Simulation summary

[LAK] Bi2Sb2Se3Te3, As(Se) defect (3-fold site) in a sheet, 1 in 6 (remark: doubtful: it includes the strain energy of another functional's geometry): energy of substitution = 1.1 eV
[r²SCAN+D3(BJ)-ATM] Ba3Ga3Si2NbO14 [P321]: calculated largest energy gap near the Fermi level = 4.117 eV, calculated E_gap (HOMO-LUMO) = 4.117 eV
[r2SCAN meta-GGA] Ca2YAu3 [No. 65], V(Ca)^0 defect, 24-atom cell, from the pure elements: ΔE_f = 1.6 eV
[r2SCAN meta-GGA] Ge7Si4C3 [No. 8], N(C) defect (site 1 of 3), 1 in 9: density of states within about 0.4 eV of the Fermi energy = 0.087 states/eV per atom
[vdW-DF2] RbPtO6I [P312], (11-20) surface, 10.4 Å film: EA = 5.2 eV
[DFT (PBEsol)] Cu8Sb [I4/mmm], (100) surface, 7.8 Å film: density of states within about 0.2 eV of the Fermi energy = 0.202 states/eV per atom
[HSE06 hybrid DFT] Mg6Ga2N (111) [No. 225], 9.9 Å film: electron work function = 3.7 eV
[rVV10] MnAsSe4 [C2/m], sheet, 2 layers: cleaving energy = 0.5 J m⁻²
[PET-OMAD-S (machine-learned potential)] V2Ir3Pt3 [No. 187], Ir(V)^0 defect (site 2 of 2), 24-atom cell, from the pure elements: ΔE_f = 2.4 eV
[r2SCAN meta-GGA] Sc5GaN6 [No. 12], V(Sc)^0 defect (site 3 of 3), 36-atom cell: calculated largest energy gap near the Fermi level = 1.193 eV, calculated E_gap (HOMO-LUMO) = 0.000 eV
[PBEsol+SOC] quaternary Heusler TiFeCoSn: density of states within about 0.2 eV of the Fermi energy = 0.571 states/eV per atom, largest atomic spin magnetic moment = 0.800 μ_B, largest orbital moment magnitude on any atom = 0.017 μ_B
[HSE12s+SOC] TiMo3, (010) film, about 9 Å thick ({110} on the underlying cubic axes), with Ta for the outermost Ti: electron work function = 4.7 eV
[DFT (PBEsol)] vanadium(III) sulfide [No. 2], Br(S) defect (site 2 of 3), 1 in 18: energy of substitution = 0.5 eV
[PET-OMAD-S (machine-learned potential)] Sn3Sb2As (001) [No. 139], 17.9 Å film: E_surf = 0.2 J m⁻²
[vdW-DF-C09] ZrSnO4 [No. 109] (remark: doubtful: it includes the strain energy of another functional's geometry): E_f = -2.6 eV per atom
[HSE06 hybrid DFT] La2Rh4GaSn3 [No. 21]: density of states within about 0.4 eV of the Fermi energy = 0.540 states/eV per atom